Al3SbSe4 [P2_1/m, monoclinic] was studied in DFT-r2SCAN, where its clamped-ion permittivity ε∞ computed with the r2SCAN functional equals 5.88.

LaSBr [P2_1/c, monoclinic] was studied in DFT-r2SCAN, where its clamped-ion permittivity ε∞ computed with the r2SCAN functional equals 4.92.

PdICl [Pc, monoclinic] was studied in DFT-r2SCAN, where its clamped-ion permittivity ε∞ computed with the r2SCAN functional equals 8.60.

Cs2TlBiF6 [Fm-3m, cubic] was studied in DFT-r2SCAN, where its clamped-ion permittivity ε∞ computed with the r2SCAN functional equals 2.80.

La2ICl2 [C2/m, monoclinic] was studied in DFT-r2SCAN, where its clamped-ion permittivity ε∞ computed with the r2SCAN functional equals 9.76.

Within DFT-r2SCAN, MgCdBe2Te4 [I-4] is found to have a clamped-ion permittivity ε∞ computed with the r2SCAN functional of 6.65.

ilmenite-type CuVO3 [R-3, rhombohedral] was studied in DFT-r2SCAN, where its clamped-ion permittivity ε∞ computed with the r2SCAN functional equals 18.15.

Within DFT-r2SCAN, defect chalcopyrite ZnGa2Se4 [I-4] is found to have a clamped-ion permittivity ε∞ computed with the r2SCAN functional of 6.71.

Within DFT-r2SCAN, TaCl4 [C2/m, monoclinic] is found to have a clamped-ion permittivity ε∞ computed with the r2SCAN functional of 4.05.

Within DFT-r2SCAN, BaPb2F6 [Immm, orthorhombic] is found to have a clamped-ion permittivity ε∞ computed with the r2SCAN functional of 2.84.

Within DFT-r2SCAN, LiTl2AlF6 [Fm-3m, cubic] is found to have a clamped-ion permittivity ε∞ computed with the r2SCAN functional of 3.00.

Within DFT-r2SCAN, scheelite-type NaIO4 [I4_1/a, tetragonal] is found to have a clamped-ion permittivity ε∞ computed with the r2SCAN functional of 2.99.

BiInTe3 [P3m1, trigonal] was studied in DFT-r2SCAN, where its clamped-ion permittivity ε∞ computed with the r2SCAN functional equals 13.36.

Within DFT-r2SCAN, YCuSe2 [P3m1, trigonal] is found to have a clamped-ion permittivity ε∞ computed with the r2SCAN functional of 8.57.

zincblende ZnS [F-43m, cubic] was studied in DFT-r2SCAN, where its clamped-ion permittivity ε∞ computed with the r2SCAN functional equals 5.43. As measured, it has an electronic permittivity of 5.1 (cubic, 298 K).

Within DFT-r2SCAN, LiF [R3m, rhombohedral] is found to have a clamped-ion permittivity ε∞ computed with the r2SCAN functional of 1.99. As measured, LiF (rock salt, Fm-3m) has an electronic permittivity of 1.92.

Be2GeSiN4 [Pm, monoclinic] was studied in DFT-r2SCAN, where its clamped-ion permittivity ε∞ computed with the r2SCAN functional equals 4.55.

RbCdCl3 [P4/mmm] was studied in DFT-r2SCAN, where its clamped-ion permittivity ε∞ computed with the r2SCAN functional equals 3.11.

CaCl2 [Fm-3m] was studied in DFT-r2SCAN, where its clamped-ion permittivity ε∞ computed with the r2SCAN functional equals 2.97.

Li6BBiN2 [P1] was studied in DFT-r2SCAN, where its clamped-ion permittivity ε∞ computed with the r2SCAN functional equals 6.12.

Within DFT-r2SCAN, La4N2S3 [Pnnm, orthorhombic] is found to have a clamped-ion permittivity ε∞ computed with the r2SCAN functional of 6.33.

Within DFT-r2SCAN, orthorhombic Cu2ZnSiS4 is found to have a clamped-ion permittivity ε∞ computed with the r2SCAN functional of 6.70.

baddeleyite-type ScOF was studied in DFT-r2SCAN, where its clamped-ion permittivity ε∞ computed with the r2SCAN functional equals 3.50.

Hf(TeO3)F2 [P-1] was studied in DFT-r2SCAN, where its clamped-ion permittivity ε∞ computed with the r2SCAN functional equals 4.03.

LiAlS2 [I-42d, tetragonal] was studied in DFT-r2SCAN, where its clamped-ion permittivity ε∞ computed with the r2SCAN functional equals 3.99.

Within DFT-r2SCAN, Cs2AgBiCl6 [P4/mmm] is found to have a clamped-ion permittivity ε∞ computed with the r2SCAN functional of 3.98.

Bi4O7 [P-1] was studied in DFT-r2SCAN, where its clamped-ion permittivity ε∞ computed with the r2SCAN functional equals 6.10.

Within DFT-r2SCAN, defect chalcopyrite CdIn2Te4 is found to have a clamped-ion permittivity ε∞ computed with the r2SCAN functional of 8.46.

Within DFT-r2SCAN, RbCl [Pm-3m] is found to have a clamped-ion permittivity ε∞ computed with the r2SCAN functional of 2.58. Measurements on RbCl (Fm-3m) find an electronic permittivity of 2.18 (square of refractive index).

Cs2NaGaP2 [Ibam, orthorhombic] was studied in DFT-r2SCAN, where its clamped-ion permittivity ε∞ computed with the r2SCAN functional equals 6.12.

Within DFT-r2SCAN, KSrAs [P4/nmm, tetragonal] is found to have a clamped-ion permittivity ε∞ computed with the r2SCAN functional of 5.27.

SrAg2SiS4 [I-42m, tetragonal] was studied in DFT-r2SCAN, where its clamped-ion permittivity ε∞ computed with the r2SCAN functional equals 5.81.